Q: What does r²SCAN+rVV10 give for trigonal CeScBr6 (space group P-31m)?
A: The electron DOS effective mass is 12 m₀, the effective density of states in the conduction band at 300 K is 1.1e+21 per cm³, the splitting between the lowest CB and the next like-spin CB is 0.14 eV, the E_CBM(opposite spin) − E_CBM is 0.24 eV, the hole DOS effective mass is 17 m₀ and the valence band effective density of states N_v at 300 K is 1.8e+21 per cm³.

Task: estimate the r²SCAN result for monoclinic Gd3NbO7 (space group Pc).
Answer: electron DOS effective mass 7.1 m₀, effective density of states in the conduction band at 300 K 4.7e+20 per cm³, splitting between the lowest CB and the next like-spin CB 0.20 eV, effective mass (holes) 5.8 m₀, hole DOS effective mass 7.7 m₀ and valence band effective density of states N_v at 300 K 5.4e+20 per cm³

Task: estimate the r²SCAN+U result for trigonal Ba3CaU2O9 (space group P-3m1).
Answer: electron DOS effective mass 6.9 m₀, effective density of states in the conduction band at 300 K 4.5e+20 per cm³, splitting between the lowest CB and the next like-spin CB 0.00 eV, hole DOS effective mass 32 m₀, valence band effective density of states N_v at 300 K 4.5e+21 per cm³ and splitting between the top valence band and the next same-spin band 1.22 eV

Q: What does r²SCAN+rVV10 give for orthorhombic C4H6AgN3 (space group Pna2_1)?
A: The electron DOS effective mass is 1.7 m₀, the effective density of states in the conduction band at 300 K is 5.7e+19 per cm³, the energy separation between the two lowest conduction bands is 0.00 eV, the effective mass (holes) is 2.1 m₀, the hole DOS effective mass is 2.2 m₀ and the valence band effective density of states N_v at 300 K is 7.9e+19 per cm³.

Task: estimate the r²SCAN result for rhombohedral NdIrH6 (space group R-3m).
Answer: electron DOS effective mass 4.0 m₀, effective density of states in the conduction band at 300 K 2e+20 per cm³, energy separation between the two lowest conduction bands 1.21 eV, effective mass (holes) 0.43 m₀, hole DOS effective mass 0.81 m₀ and valence band effective density of states N_v at 300 K 1.8e+19 per cm³

Q: What does r²SCAN+rVV10 give for triclinic NH4NiMoSe4 (space group P1)?
A: The electron DOS effective mass is 3.3 m₀, the effective density of states in the conduction band at 300 K is 1.5e+20 per cm³, the splitting between the lowest CB and the next like-spin CB is 0.55 eV, the effective mass (holes) is 1.9 m₀, the hole DOS effective mass is 3.4 m₀ and the valence band effective density of states N_v at 300 K is 1.6e+20 per cm³.

Q: What does r²SCAN give for monoclinic Ca3La2PuN6 (space group C2/m)?
A: The electron DOS effective mass is 7.3 m₀, the effective density of states in the conduction band at 300 K is 4.9e+20 per cm³, the splitting between the lowest CB and the next like-spin CB is 0.10 eV, the effective mass (holes) is 3.7 m₀, the hole DOS effective mass is 4.8 m₀ and the valence band effective density of states N_v at 300 K is 2.6e+20 per cm³.

Task: estimate the r²SCAN result for trigonal TlLu(SeO4)2 (space group P-3m1).
Answer: electron DOS effective mass 0.66 m₀, effective density of states in the conduction band at 300 K 1.4e+19 per cm³, energy separation between the two lowest conduction bands 1.12 eV, effective mass (holes) 12 m₀, hole DOS effective mass 18 m₀ and valence band effective density of states N_v at 300 K 1.8e+21 per cm³

Q: What does r²SCAN+rVV10 give for NaTlSr2Br6 (space group R3)?
A: The electron DOS effective mass is 0.95 m₀, the effective density of states in the conduction band at 300 K is 2.3e+19 per cm³, the energy separation between the two lowest conduction bands is 1.04 eV, the effective mass (holes) is 5.4 m₀, the hole DOS effective mass is 7.3 m₀ and the valence band effective density of states N_v at 300 K is 4.9e+20 per cm³.

Q: What does r²SCAN+rVV10 give for monoclinic RbCaCuCl4 (space group P2_1/m)?
A: The electron DOS effective mass is 0.45 m₀, the effective density of states in the conduction band at 300 K is 7.5e+18 per cm³, the energy separation between the two lowest conduction bands is 1.05 eV, the effective mass (holes) is 4.3 m₀, the hole DOS effective mass is 7.0 m₀ and the valence band effective density of states N_v at 300 K is 4.7e+20 per cm³.

Q: What does r²SCAN+rVV10 give for monoclinic K3Nb2AsSe11 (space group Cc)?
A: The electron DOS effective mass is 2.9 m₀, the effective density of states in the conduction band at 300 K is 1.3e+20 per cm³, the energy separation between the two lowest conduction bands is 0.00 eV, the effective mass (holes) is 6.9 m₀, the hole DOS effective mass is 9.7 m₀ and the valence band effective density of states N_v at 300 K is 7.5e+20 per cm³.

Q: What does r²SCAN give for La2N2Se (space group C2/c)?
A: The electron DOS effective mass is 0.53 m₀, the effective density of states in the conduction band at 300 K is 9.7e+18 per cm³, the energy separation between the two lowest conduction bands is 0.80 eV, the effective mass (holes) is 0.73 m₀, the hole DOS effective mass is 2.5 m₀ and the valence band effective density of states N_v at 300 K is 1e+20 per cm³.

Task: estimate the r²SCAN+U result for orthorhombic CrTiO3(OH) (space group Pmc2_1).
Answer: electron DOS effective mass 8.1 m₀, effective density of states in the conduction band at 300 K 5.7e+20 per cm³, splitting between the lowest CB and the next like-spin CB 0.01 eV, effective mass (holes) 3.1 m₀, hole DOS effective mass 3.2 m₀ and valence band effective density of states N_v at 300 K 1.4e+20 per cm³

Task: estimate the r²SCAN+rVV10 result for Ba7B4Se13 (space group C2/c).
Answer: electron DOS effective mass 3.2 m₀, effective density of states in the conduction band at 300 K 1.5e+20 per cm³, energy separation between the two lowest conduction bands 0.02 eV, effective mass (holes) 6.8 m₀, hole DOS effective mass 6.0 m₀ and valence band effective density of states N_v at 300 K 3.7e+20 per cm³

Q: What does r²SCAN give for orthorhombic Rb2XeF8 (space group Imm2)?
A: The electron DOS effective mass is 8.4 m₀, the effective density of states in the conduction band at 300 K is 6.1e+20 per cm³, the energy separation between the two lowest conduction bands is 0.92 eV, the effective mass (holes) is 8.9 m₀, the hole DOS effective mass is 15 m₀ and the valence band effective density of states N_v at 300 K is 1.5e+21 per cm³.

Q: What does r²SCAN+rVV10 give for tetragonal Hg2SnSe4 (space group I-42m)?
A: The electron DOS effective mass is 0.10 m₀, the effective density of states in the conduction band at 300 K is 8.2e+17 per cm³, the energy separation between the two lowest conduction bands is 1.61 eV, the effective mass (holes) is 0.61 m₀, the hole DOS effective mass is 1.2 m₀ and the valence band effective density of states N_v at 300 K is 3.1e+19 per cm³.